Calculated properties

Calculations on gaseous Si(NMe2)4 (name: tetrakis(dimethylamino)silane) with binary-encounter-Bethe (BEB) theory on Hartree-Fock orbitals with an ωB97M-V threshold (remark: not checked against measurements) yield a peak electron-impact total ionization cross section (TICS) of 33.5 Å² and an electron energy at the peak of the ionisation cross section of 76 eV.
Calculations on a substitutional Fe impurity at the Si site in beta-Si3N4 (charge -1, spin 5/2, about Cs symmetry, nucleus: N with 2 Si at 1.69 Å and 1 Fe at 1.90 Å, 1.9 Å from the atom with the most spin) with r2SCAN on HSE06 geometries (remark: in a test radical the isotropic part was over 25% off the all-electron value) yield an isotropic hyperfine parameter A_iso of ¹⁴N of 6.89 MHz and an axial part b of the ¹⁴N hyperfine interaction (A∥ = a_iso + 2b) of -0.93 MHz.
With rev-vdW-DF2, we obtain for one Ge atom filling a single Ta vacancy 1.3 Å beneath the Al-terminated (110) facet of Al3Ta (optimized geometry has Ge off its nominal site) (remark: this method missed its lab check on pure metals) a Ge-for-Ta substitution energy vs. solid germanium and tantalum of 1.77 eV and a solute segregation energy (zero at the corresponding site 4.0 Å deep, negative where this site is more stable) of -0.42 eV.
Calculations on the gas-phase protolysis Ru(EtCp)(dmpd) + N2H4 → Ru(NH2NH)(dmpd) + EtCpH (EtCpH: 1-ethylcyclopentadiene, dmpd: 2,4-dimethylpentadienyl) with ωB97M-V//ωB97X-D3(BJ) (remark: this method missed its lab check on activation energies; the saddle lies below the separated products; part of the path wasn't followed, so the barrier may be higher) yield an enthalpy of the singlet transition state relative to the separated reactants at 298 K of 159.0 kJ mol⁻¹.
Calculations on adsorbed Bi atom (Bi_ad) on free-standing monolayer 1T-ZrSe2 with HSE06 (remark: not checked against measurements) yield an E_form of the neutral state, Bi-rich limit (μ_Bi = bulk Bi) of 1.83 eV.
With transition-state theory on r2SCAN+rVV10, we obtain for one Ne atom in SiO2 (amorphous) (diffusion bottleneck of a single cell, in an Si6O6 ring, centered 2.3 Å from the closest atom of the guest-free glass, closest contact d(Ne–O) = 2.51 Å) (remark: not checked against measurements; a learned potential made the glass; uncertain by an order of magnitude or more) a log10 of that cell's dilute-gas permeability in mol/(m s Pa) at 25 °C of -18.3, a log10 of that cell's dilute-gas permeability in mol/(m s Pa) at 200 °C of -16.7, a log10 of that cell's dilute-gas permeability in mol/(m s Pa) at 400 °C of -15.8 and a log10 of that cell's dilute-gas permeability in mol/(m s Pa) at 900 °C of -14.9.
Calculations on Ge on B's site in Al7BN8 in Cm (an ordered alloy) with r2SCAN (remark: this charge state isn't settled) yield a QTAIM charge of the Ge atom with the defect in the +1 charge state of 2.08 e and a QTAIM charge of the Ge atom with the defect in the -1 charge state of 1.00 e.
With DLPNO-CCSD(T)/CBS//B3LYP-D4 plus ωB97M-V/SMD solvation with no outer waters and a literature proton hydration energy, we obtain for the ionization of [WO(O2)2(H2O)2] in water to its conjugate base [WO(O2)2(OH)(H2O)]⁻ and H⁺ (ligand, in any protonation state: peroxide) (remark: the same calculation in ωB97M-V/SMD missed its lab check; the method's mean absolute error on like measurements is 4.4 log units) a pKa value at 25 °C of -2.3.
With r2SCAN+rVV10, we obtain for GeH4/a-Al2O3 with 7.2 surface OH groups per nm² (molecularly adsorbed at 0.90 per nm²) (remark: one small patch, and a learned potential made the glass; the surface is metastable, as it has a lower form) a shortest nonbonded distance from Ge of the adsorbed species to O of the substrate surface of 3.10 Å and a largest adsorption-induced change in Ge-H bond length of 0.017 Å.
With HSE06, we obtain for O_i near the a-Al2O3/a-InGa3Zn2O8 interface (1.2 Å into the amorphous Al2O3 from interface 2, bonded to 1 Ga + 1 O + 1 Zn at charge +2, bonded to 2 Al + 1 Zn at charge -2) (remark: one site in one model; this method missed its lab check) an isotropic 17O hyperfine parameter at the most spin-polarized atom in charge state -1 of -58.4 MHz.
With r2SCAN+rVV10, we obtain for a pseudomorphic Ir overlayer on Ag(100) (remark: this method missed its lab check on wetting) a wetting energy per atom for monolayer 1 (relative to unstrained bulk metal, negative if wetting is favorable) of 2.03 eV, an energy per atom to add ML 2, referenced to strain-free bulk metal of -0.28 eV, an energy per atom to add ML 3, referenced to strain-free bulk metal of 0.28 eV, a change in surface free energy from the first ML at 0 K, with the metal chemical potential set to the bulk metal of 3.92 J/m2, a first-layer binding energy per atom with respect to isolated gas-phase atoms (positive if bound) of 5.55 eV and an energy per atom to bury the first monolayer beneath the top substrate layer of -0.68 eV.
With harmonic transition-state theory on optB88-vdW//rev-vdW-DF2, we obtain for the reaction AlH2(acac)* → AlH(acac)* + H* on Al/Rh-terminated RhAl(110) (acac: acetylacetonate) (remark: the same calculation in rev-vdW-DF2 missed its lab check on barriers) a 200 °C forward rate constant, log10(k/s⁻¹) of 13.0, a 300 °C forward rate constant, log10(k/s⁻¹) of 13.0, a 400 °C forward rate constant, log10(k/s⁻¹) of 13.0, a log10 kb (s⁻¹ per site, unit coverages) at 300 °C of 12.6 and a common logarithm of the reaction probability per molecule striking the surface from the gas at 300 °C of 0.0.
Calculations on the gas-phase reaction SiH3(nPr) → SiH4 + propene with transition-state theory on ωB97M(2)//PBE0-D3(BJ) (remark: not checked against measurements) yield a log10 k∞ (s⁻¹) at 200 °C of -22.9, a log10 k∞ (s⁻¹) at 300 °C of -16.6 and a log10 k∞ (s⁻¹) at 400 °C of -12.2.
Calculations on an Al vacancy defect in Al8Mo3 in C2/m (the 4i Al site whose nearest neighbor is Al at 2.65 Å, cell with β = 101°) with LAK + defect scattering theory (remark: not checked against measurements; only the initial slope, as a whole at.% may add far less; may not be converged with the cell's size) yield a direction-averaged residual resistivity per atomic percent in the dilute limit of 3460 μΩ cm per at.%.
With harmonic transition-state theory on r2SCAN+rVV10//rev-vdW-DF2, we obtain for the reaction Co(tmeda)Cl2* + Al(N(CH3)2)2* → Co(tmeda)Cl* + Al(N(CH3)2)2Cl* on Al/Co-terminated CoAl(110) (tmeda: tetramethylethylenediamine) (remark: the same calculation in rev-vdW-DF2 missed its lab check on barriers; the energy of spin polarization is rev-vdW-DF2's; close to its periodic image, so may depend on the cell's size; may be too high, as its change with spin is borrowed; only an estimate, as no saddle converged; the slab's lower magnetic state isn't used) a log10(kf/s⁻¹) at 200 °C, per site at unit coverages of 7.5, a log10(kf/s⁻¹) at 300 °C, per site at unit coverages of 8.2, a log10(kf/s⁻¹) at 400 °C, per site at unit coverages of 8.7 and a log10 kb (s⁻¹ per site, unit coverages) at 300 °C of 0.3.
Calculations on w-AlN:In with In at 50% of cation sites (unstressed, disorder represented by a single Al24In24N48 quasirandom cell) with PBEsol (remark: not checked against measurements) yield an a of 3.318 Å and a lattice constant c of 5.350 Å.
With transition-state theory on rev-vdW-DF2//r2SCAN+rVV10, we obtain for tetrakis(tert-butoxo)hafnium adsorbed on a full inhibitor layer of ethanol (bound by EtOH → C2H5O* + ½ H2; 4.7 per nm²), less one molecule per cell, on bare copper(111) (10 Pa gas pressure, 1.48 nm² cell) (remark: not checked against measurements; with estimated vibrations) a log10 of the equilibrium fractional coverage by the intact molecule at 250 °C, ignoring reactions of -10.5.
Calculations on an O atom (bonded to 1 Ga and 2 Zn; 3.47 Å from the defect) at an O vacancy (charge 0; the missing O was bonded to 1 In, 2 Ga and 1 Zn; nearest metals Zn at 1.7 Å, Ga at 1.8 Å, Ga at 1.9 Å, In at 2.5 Å and Zn at 3.7 Å) in a-InGaZnO4 (low density, 5.24 g/cc) with HSE06 on r2SCAN geometries (remark: such values missed their lab check; a learned potential made the glass) yield a ¹⁷O quadrupole coupling C_Q (eQV_zz/h) of 4.04 MHz.
Calculations on Cl-substituted beta-Ga2O3 (C2/m, O-site fraction 1.67%, dopant concentration 9.5×10²⁰ cm⁻³) (periodic array of neutral dopants, site beside 3 Ga (1 of them tetrahedral), at the undoped r2SCAN lattice, no spin-orbit coupling) with HSE06 on r2SCAN geometries (remark: this method missed its lab check) yield a rigid-band optical effective mass of the undoped host along the a axis at the same electron density of 0.424 m0, a rigid-band electron optical mass along [010] of the dopant-free host at the same carrier concentration of 0.410 m0 and an optical mass for E ⊥ ab in the rigid-band model of the undoped crystal at matched electron density of 0.405 m0.
Calculations on atomic Cl adsorbed on Si-terminated ZrSi2(021) (axes c < a < b) with detailed balance with unit sticking on rev-vdW-DF2 (remark: this method missed its lab check on binding energies) yield a log10 of the thermal desorption rate constant k_des in s⁻¹ at 200 °C of -27.2, a log10 of the thermal desorption rate constant k_des in s⁻¹ at 300 °C of -19.9 and a log10 of the thermal desorption rate constant k_des in s⁻¹ at 400 °C of -14.8.
Calculations on the intrinsic stacking fault (ISF) on (111) in InSb in F-43m (εxx = εyy = +2%, with x and y in the plane) with r2SCAN yield an expansion normal to the fault plane of 0.036 Å and a fault-induced potential step ΔV (electron potential energy), crossing towards the cation face of 0.011 eV.
With PBEsol, we obtain for wurtzite AlN with Be on 25% of the cation sites and Si on 25% of the cation sites (stress-free, one quasi-random Al24Be12Si12N48 cell) (remark: the same calculation in r2SCAN+rVV10 missed its lab check) an ion-clamped dielectric constant perpendicular to c of 4.67 and an out-of-plane optical dielectric constant (parallel to c) of 4.88.
Calculations on gaseous TiCl(OH)3 (name: chlorotrihydroxotitanium) with CCSD(T)//ωB97X-D3(BJ) (remark: not checked against measurements) yield a vertical ionization energy of 11.07 eV, an adiabatic ionisation potential (AIP) of 10.59 eV, a vertical first electron affinity of 0.04 eV and an adiabatic electron affinity (AEA) of 1.07 eV.
With r2SCAN, we obtain for oxygen interstitial (O_i) in a-In-Ga-Zn-O with In:Ga:Zn = 1:3:2 (at a site where it rests at charge 0 as a peroxide ion, with O bonded to Zn at 1.98 Å, Zn at 2.07 Å, and O bonded to Ga at 1.85 Å, Ga at 2.13 Å) (remark: a learned potential made the glass; not checked against measurements, and a related check on crystals missed; one site in one model; includes a lasting rearrangement of the glass) a transition level ε(2−/0) measured from the VBM of 0.81 eV.